Computed values

tetragonal Fe2B by PBEsol → formation energy -0.37 eV per atom; vs measured: formation enthalpy -17 kcal/mol (298 K)